Computed values

With isotropic Eliashberg theory in r2SCAN, we obtain for AuRhLaGe$_2$ [P4/nmm] a T$_c$ (isotropic Migdal–Eliashberg) of 2.2 K.
Calculations on Al$_4$ZnNi [I4/mcm] (spin-orbit: if heavy) with isotropic Eliashberg theory in r2SCAN yield a T$_c$ (isotropic Migdal–Eliashberg) of 0.3 K.
Calculations on V$_3$B$_4$ [Immm] with isotropic Eliashberg theory in r2SCAN yield a T$_c$ (isotropic Migdal–Eliashberg) of 0.0 K.
Calculations on 1T-titanium diselenide with isotropic Eliashberg theory in PBEsol yield a T$_c$ (isotropic Migdal–Eliashberg) of 1.2 K.
Calculations on SnHf$_3$ [P6$_3$/mmc] (spin-orbit: if heavy) with Eliashberg theory (on r2SCAN's linear response, with PBEsol's spin-orbit correction) yield a T$_c$ (isotropic Migdal–Eliashberg) of 2.4 K, a T$_c$ (anisotropic Eliashberg, r2SCAN, any SOC correction included) of 2.6 K, a λ$_e$-ph of 0.68, a logarithmic average phonon frequency ω$_{log}$ in r2SCAN, including any spin-orbit correction of 9.2 meV, a γ (r2SCAN, with SOC correction if any) of 11.47 mJ/(mol K²) and an intrinsic London penetration depth from r²SCAN, with any correction for spin-orbit coupling of 83 nm.
Calculations on MoDyC$_2$ [Pnma] with isotropic Eliashberg theory in r2SCAN yield a T$_c$ (isotropic Migdal–Eliashberg) of 2.8 K.
Calculations on Y3MgN [Pm-3m] with isotropic Eliashberg theory in r2SCAN yield a T$_c$ (isotropic Migdal–Eliashberg) of 0.0 K.
With isotropic Eliashberg theory in r2SCAN, we obtain for titanium silicon carbide [P6$_3$/mmc] a T$_c$ (isotropic Migdal–Eliashberg) of 0.2 K.
Calculations on Zr$_4$SiC$_3$ [P6$_3$/mmc] with isotropic Eliashberg theory in r2SCAN yield a T$_c$ (isotropic Migdal–Eliashberg) of 1.2 K.
With isotropic Eliashberg theory in r2SCAN, we obtain for InPt$_7$ [Fm$\bar{3}$m] a T$_c$ (isotropic Migdal–Eliashberg) of 0.5 K.
Calculations on cubic perovskite NbBaO$_3$ [Pm$\bar{3}$m] with isotropic Eliashberg theory in PBEsol yield a T$_c$ (isotropic Migdal–Eliashberg) of 0.0 K.
Calculations on Sc3SiS2 [Immm] with isotropic Eliashberg theory in r2SCAN yield a T$_c$ (isotropic Migdal–Eliashberg) of 0.0 K.
With isotropic Eliashberg theory in PBEsol, we obtain for PtSmGe [Pnma] a T$_c$ (isotropic Migdal–Eliashberg) of 1.4 K.
With isotropic Eliashberg theory in r2SCAN, we obtain for Ag3Hg [P63/mmc] a T$_c$ (isotropic Migdal–Eliashberg) of 0.0 K.